Simulation summary

compound	symmetry	case	theory	remark	result
CoBO₃	R-3c	temperature: 300	Boltzmann equation in r²SCAN+U+rVV10	-	mean lattice thermal conductivity in r2SCAN+U with dispersion forces at 300 K 75.9 W/(m K); lattice thermal conductivity in its worst direction at 300 K by the Boltzmann equation in r2SCAN+U 71.51 W/(m K); ratio of the best direction's lattice thermal conductivity to the worst's at 300 K by the Boltzmann equation in r2SCAN+U 1.09; mean width of the phonons, as a share of their frequency, at 300 K by the Boltzmann equation in r2SCAN+U 0.40 %; share of the lattice thermal conductivity that is tunnelling between modes at 300 K by the Boltzmann equation in r2SCAN+U 0.00 %
CoMoTeO6	P21212	-	Boltzmann equation in r²SCAN+U+rVV10	without scattering by spins	mean lattice thermal conductivity in r2SCAN+U with dispersion forces at 300 K 2.6 W/(m K)
Ni2SiO4	Fd-3m	temperature: 300	Boltzmann equation in r²SCAN+U+rVV10	without scattering by spins	mean lattice thermal conductivity in r2SCAN+U with dispersion forces at 300 K 30.9 W/(m K); lattice thermal conductivity in its worst direction at 300 K by the Boltzmann equation in r2SCAN+U 30.89 W/(m K); ratio of the best direction's lattice thermal conductivity to the worst's at 300 K by the Boltzmann equation in r2SCAN+U 1.00
KCoO₂	Pbca	temperature: 300	Boltzmann equation in r²SCAN+U+rVV10	without scattering by spins	mean lattice thermal conductivity in r2SCAN+U with dispersion forces at 300 K 1.53 W/(m K)